DFT results

NpBr2Cl3 (Imm2) / r2SCAN+rVV10 shifted to the HSE06 gap / calculated onset above band gap: 0.08 eV / onset of direct absorption at 10 per μm: 2.47 eV / direct absorption at 589 nm: 0.42 per μm / efficiency of an ideal solar cell 0.5 μm thick by direct absorption: 18.7 %
orthorhombic lithium chromium oxide Li₂CrO₂ (Immm) / r2SCAN+U / electron mass (along b): 0.49 m_e / electron mass (along a): 10 m_e / electron mass (along c): 18 m_e
Ca2Ir (I4/mcm) / DFT-r2SCAN / resistivity times mean free path along worst axis: 21.4 ×10⁻¹⁶ Ω m²
PrHg (Pm-3m) / DFT-r2SCAN / mean Bader basin volume (Pr): 23.9 Å³ / mean Bader basin volume (Hg): 32.8 Å³
orthorhombic Hf₄IrCu intermetallic (Cmmm) / DFT-r2SCAN / mean Bader charge (Ir): -2.25 e / mean Bader charge (Cu): -0.91 e
TiNb2Ga2 (P4/mbm) / DFT-r2SCAN / electrons per atom (filled shells, Ti 3d): 2.7 / band centre from the Fermi level (filled shells, Ti 3d): -1.04 eV / electrons per atom (filled shells, Nb 4d): 4.4 / band centre from the Fermi level (filled shells, Nb 4d): -1.70 eV / electrons per atom (filled shells, Ga 4s): 1.0 / band centre from the Fermi level (filled shells, Ga 4s): -6.90 eV
monoclinic La₆As₃P₂O (C2/m) / r2SCAN+rVV10 / unscreened plasma energy of free electrons: 2.82 eV / least unscreened plasma energy over polarisations: 2.65 eV / lowest plasmon: 0.84 eV / width of clear window above plasmon: 0.26 eV / sunlight absorbed by an opaque piece: 67 % / daylight through a 10 nm film: 49 %
HfTaCr (Imma) / r2SCAN + spin-orbit coupling / magnetic anisotropy constant: 11.0 MJ/m³ / magnetic anisotropy energy: 3.7 meV per magnetic atom
C10H8N14O10 (P-1) / r2SCAN+rVV10 / electrons per atom (filled shells, C 2p): 2.2 / band centre from the valence band top (filled shells, C 2p): -5.70 eV / electrons per atom (filled shells, H 1s): 0.5 / band centre from the valence band top (filled shells, H 1s): -7.67 eV / electrons per atom (filled shells, O 2p): 4.3 / band centre from the valence band top (filled shells, O 2p): -3.82 eV
triclinic calcium copper tungsten oxide CaCuW₂O₈ (P1̄) / DFT-r2SCAN / cohesive energy with spin-orbit coupling: 5.95 eV/atom
Ba3Pd4P4 (C2/m) / DFT-r2SCAN / resistivity times mean free path along worst axis: 32.2 ×10⁻¹⁶ Ω m²
hexagonal MgAgGa intermetallic (P6̄m2) / DFT-r2SCAN / energy of formation: -0.14 eV/atom
Ce2NbReN6 (P21/c) / DFT-r2SCAN / electrons per atom (filled shells, Ce 5d): 1.5 / band centre from the Fermi level (filled shells, Ce 5d): -4.24 eV / electrons per atom (filled shells, Ce 4f): 1.0 / band centre from the Fermi level (filled shells, Ce 4f): -1.79 eV / electrons per atom (filled shells, Nb 4d): 2.9 / band centre from the Fermi level (filled shells, Nb 4d): -4.43 eV
Ce2SiO4Se (Pbcm) / r2SCAN+U / calculated band gap: 1.69 eV
rhombohedral palladium iridium selenide Pd₃IrSe₈ (R3̄m) / r2SCAN+rVV10 / unscreened plasma energy of free electrons: 2.21 eV / least unscreened plasma energy over polarisations: 1.62 eV / lowest plasmon: 20.12 eV / sunlight absorbed by an opaque piece: 51 % / daylight through a 10 nm film: 28 % / width of hyperbolic range: 0.00 eV
Ca4Al6O12S (I-43m) / DFT-r2SCAN / mean electron mass: 0.45 m_e
cubic CuInBi intermetallic (F4̄3m) / DFT-r2SCAN / nearest neighbours (Cu–Bi): 2.85 Å / nearest neighbours (Cu–In): 2.85 Å
AgAlSi3O8 (P-1) / DFT-r2SCAN / shear modulus: 28.5 GPa / Young's modulus: 76.5 GPa / Poisson ratio: 0.34 / density: 3.40 g/cm³ / hydrostatic bulk modulus: 73.9 GPa / universal anisotropy index: 2.4
tetragonal lithium thallium indium telluride Li₂TlInTe₄ (I4̄) / r2SCAN+rVV10 / calculated least direct gap with spin-orbit coupling: 1.06 eV
monoclinic calcium manganese nitride Ca₁₁Mn₂N₁₀ (Cm) / DFT-r2SCAN / effective density of valence states at 300 K: 1.2e+20 per cm³ / distance to the next valence band of its spin: 0.09 eV / distance to the valence top of the other spin: 0.31 eV
monoclinic MgGeB₂O₆ (C2/c) / DFT-r2SCAN / elastic constant (C11): 383 GPa / elastic constant (C12): 154 GPa / elastic constant (C13): 114 GPa / elastic constant (C22): 312 GPa / elastic constant (C23): 119 GPa / elastic constant (C33): 309 GPa
orthorhombic Y₃NiAl₂ intermetallic (Pnma) / DFT-r2SCAN / resistivity times mean free path along worst axis: 48.5 ×10⁻¹⁶ Ω m² / spin polarisation of current: 17 %
orthorhombic Ba₂Ni₂Au intermetallic (Immm) / DFT-r2SCAN / volume: 24.5 Å³/atom
orthorhombic LuPtAl intermetallic (Pnma) / DFT-r2SCAN / colour CIELAB (L*): 77 / colour CIELAB (a*): 4 / colour CIELAB (b*): 2 / colour CIELAB (C*): 5